First-principles data

With r2SCAN+SOC, we obtain for p-type carriers in wurtzite-derived Zn2PN3 a thermoelectric power (TEP) at 600 K with doping of 1e+18 per cubic centimetre of 701 uV/K, a thermoelectric power (TEP) at 600 K with doping of 1e+19 per cubic centimetre of 504 uV/K, a thermoelectric power (TEP) at 600 K with doping of 1e+20 per cubic centimetre of 313 uV/K and a thermoelectric power (TEP) at 600 K with doping of 1e+21 per cubic centimetre of 160 uV/K.